KLiTeBr4Cl2 (C2) / GGA-PBEsol / volume 31.6 Å³/atom
V4Pd5Pt3 (C2), +1.5% biaxial strain in the (001) plane / r²SCAN / lattice constant a 9.150 Å / lattice constant b 8.453 Å / lattice constant c 4.594 Å / density 12.65 g/cm³ / mean distance to the nearest neighbour 2.656 Å / shortest distance from V to its first shell of neighbours 2.641 Å